DFT results

| Compound | Space group | System | Theory | Remark | Result |
|---|---|---|---|---|---|
| MoFe3Si2 | P4/mmm | -0.8% [001] uniaxial strain | DFT (PBEsol) | - | density of electronic states g(E) within roughly 0.2 eV on either side of the Fermi level 0.537 states/eV per atom; energy relative to the unstrained structure 0.654 meV per atom; σ (uniaxial, tension positive) -2.595 GPa |
| Na2AgCl3 | Immm | - | DFT (PBEsol) | - | Debye temperature ΘD from the average sound velocity 234.2 K |
| Sr2CoZnO2Se2 | P3m1 | -0.5% [11-20] uniaxial strain | CHGNet 0.3.0+D3(BJ) (machine-learned potential) | not the ground state | wavenumber of the lowest-lying optical phonon at the Brillouin zone centre (negative if imaginary) 51.54 cm-1 |
| In4As2PSb | I-4 | - | hybrid DFT (HSE06) | without LO-TO splitting | top zone-centre optical mode 300 cm-1 |
| MgZnRb2F6 | Fm-3m | - | PET-MAD-S 1.6 (machine-learned potential) | - | bulk modulus B0 76 GPa |
| Pb4SnS4Se | R-3m | biaxial ε∥ = -1%, (0001) plane | DFT (r2SCAN) | - | lattice constant a 4.188 angstrom; cell parameter along the c axis 52.35 angstrom; density 7.233 g cm⁻³; nearest-neighbor distance averaged over all atoms 2.968 angstrom; d_min(Se–first shell) 3.054 angstrom; distance from Se to its farthest first-shell neighbor 3.054 angstrom |
| Na3Ag2AuF6 | C2/m | - | AM05 | - | electron effective mass 1.00 m_e |
| AgAl5 | P-3m1 | - | DFT (r2SCAN) | - | 300 K lattice-scattering resistivity in the basal plane 5.051 μΩ-cm; c-axis ρe-ph at 300 K 7.502 μΩ-cm; electron-phonon coupling constant λ 0.439; mean free path le of conduction electrons at 300 K 15.43 nm |
| InGa3AsBi3 | R3m | - | HSE12 | - | density of electronic states g(E) within roughly 0.2 eV on either side of the Fermi level 0.058 states/eV per atom |
| Si7C | Amm2 | - | HSEsol | - | calculated band gap 0.0 eV |
| Cs5AgCl4 | I4/mmm | uniaxially strained by +1.6% along [001], zero transverse strain | DFT (PBEsol) | - | wavenumber of the lowest-lying optical phonon at the Brillouin zone centre (negative if imaginary) 16.34 cm-1 |
| In3Ga2As4Sb | R3m | biaxial ε∥ = -1%, (0001) plane | DFT (r2SCAN) | - | atomic volume 27 A^3/atom |
| Fe2CoGe | P4/mmm | biaxial ε∥ = -0.5%, (100) plane | DFT (r2SCAN) | - | density of electronic states g(E) within roughly 0.2 eV on either side of the Fermi level 0.639 states/eV per atom; mean Fermi speed 4.243 10⁵ m/s; spin polarization ratio near the Fermi energy -46.39 %; largest atomic spin magnetic moment 2.898 μ_B; energy relative to the unstrained structure 0.378 meV per atom; mean in-plane normal stress in the tension-positive convention -0.917 GPa |
| tetragonal CHN | - | 3 GPa | r²SCAN+D3(BJ) | - | atomic volume 10 A^3/atom |
| Ca3Sn2PbTe6 | C2/m | - | hybrid DFT (HSE06) | - | atomic volume 33 A^3/atom |
| Au2In | I4/mmm | - | vdW-DF3-opt2 | - | density of electronic states g(E) within roughly 0.2 eV on either side of the Fermi level 0.324 states/eV per atom; mean Fermi speed 11.57 10⁵ m/s |